Calculated properties

[hybrid DFT (HSE06)] monoclinic ZrO2 (space group P21/c), interstitial F atom (F_i): nearest-neighbour F–Zr distance, charge state -1 = 2.16 Å